Computed values

compound, space group, system, functional, result
tetragonal In1 La2 Si1, "P4/mmm, #123", -, hybrid DFT (HSE06), DOS within ~0.2 eV of EF 0.477 states/eV per atom; average Fermi velocity 5.448 10⁵ m/s
tetragonal V1 W2 Zr1, "P4/mmm, #123", fixed NbVW2 cell, DFT (r2SCAN), DOS within ~0.2 eV of EF 1.108 states/eV per atom; average Fermi velocity 4.751 10⁵ m/s; Drude plasma energy ħω_p averaged over directions 7.623 eV; unscreened plasma energy in the basal plane 7.820 eV; intraband plasma energy for polarisation parallel to the c axis 7.214 eV; ρ0λ averaged over transport directions 5.135 10⁻¹⁶ Ω m²
LuInOS, Cmme, -, DFT (r2SCAN), DOS within ~0.2 eV of EF 0.233 states/eV per atom
orthorhombic Ga2 Sn1 Sr1 Zn1, "Imm2, #44", -, DFT (LDA), DOS within ~0.2 eV of EF 0.198 states/eV per atom
rhombohedral F6 Pt1 Rb1, "R-3, #148", fixed KPtF6 cell, DFT (PBEsol), DOS within ~0.2 eV of EF 1.342 states/eV per atom
Ir2PdZn3, Cmmm, -, DFT (PBEsol), DOS within ~0.2 eV of EF 0.460 states/eV per atom; Hill shear modulus 84.37 GPa; VRH-averaged elastic modulus E 223.7 GPa; isotropic Poisson ratio (VRH) 0.326; longitudinal wave velocity of the polycrystalline aggregate 4.803 km/s; polycrystalline shear wave velocity 2.443 km/s
tetragonal Al1 Fe2 Si1, "P4/mmm, #123", under biaxial strain of -2.4% in the (100) plane, hybrid DFT (HSE06), "DOS within ~0.2 eV of EF 0.255 states/eV per atom; average Fermi velocity 6.371 10⁵ m/s; strain energy Es 20.76 meV/atom; average in-plane normal stress (+ tensile, − compressive) -13.53 GPa"
orthorhombic La1 Ni1 O3, "Imma, #74", -, hybrid DFT (HSE06), DOS within ~0.2 eV of EF 0.176 states/eV per atom
cubic Te1 Ti3, "Pm-3m, #221", -, DFT (r2SCAN), DOS within ~0.2 eV of EF 1.228 states/eV per atom; Drude plasma energy ħω_p averaged over directions 4.051 eV; ρ0λ averaged over transport directions 9.836 10⁻¹⁶ Ω m²
PtSi, C2/m, -, DFT (LDA), DOS within ~0.2 eV of EF 0.294 states/eV per atom; average Fermi velocity 10.56 10⁵ m/s
tetragonal Cu1 Ga1 P1 Pd4, "P4/mmm, #123", -, r2SCAN-L, DOS within ~0.2 eV of EF 0.465 states/eV per atom
rhombohedral Hf2 In1 N1, "R3m, #160", -, hybrid DFT (HSE06), DOS within ~0.2 eV of EF 0.308 states/eV per atom; average Fermi velocity 5.573 10⁵ m/s
AlB2-type NbB2, P6/mmm, -, WC, DOS within ~0.2 eV of EF 0.346 states/eV per atom; average Fermi velocity 8.161 10⁵ m/s
HfVInC, P-3m1, -, hybrid DFT (HSE06), DOS within ~0.2 eV of EF 0.413 states/eV per atom
CaLiPb, I4/mmm, -, hybrid DFT (HSE06), DOS within ~0.2 eV of EF 0.498 states/eV per atom
tetragonal Ag1 Eu1 F1 Se1, "P4/nmm, #129", "+3% [110] uniaxial strain, lateral dimensions fixed", r2SCAN+SOC, DOS within ~0.2 eV of EF 1.336 states/eV per atom; maximum local spin moment 6.520 μB; magnitude of the largest atomic orbital magnetic moment 0.175 μB